DFT results

| formula | symmetry | functional | magnetic moment [μB/atom] |
|---|---|---|---|
| Cs2VSbO6 | Pnma | r²SCAN | 0.0 |
| Ta5Ga3C | P63/mcm | r²SCAN | 0.0 |
| Y9Sn4S10 | Cmmm | r²SCAN | 0.0 |
| BaSn2O5 | Cmce | HSE06 | 0.0 |
| AgMg2GaSe4 | I-42m | r2SCAN+rVV10 | 0.0 |
| FrNb3O8 | P21/m | HSE06 | 0.0 |
| RuBeGe | I4mm | r²SCAN | 0.0 |
| B3N3H2 | Pmmn | r2SCAN+rVV10 | 0.0 |
| Hf3TiB2C3 | P3m1 | r²SCAN | 0.0 |
| ZrCr2 | I41/amd | r²SCAN | 0.0 |
| Mn2Ni8Ga3Al2Si | P4mm | r²SCAN | 0.5 |
| AlCl3 | R-3c | r²SCAN | 0.0 |
| Ge2Ta2O9 | R-3c | r²SCAN | 0.0 |
| Rb6BaBi7O21 | R-3 | r²SCAN | 0.0 |
| Ta2Nb4C5N | C2/m | r²SCAN | 0.0 |
| HfS | P63/mmc | rev-vdW-DF2 | 0.0 |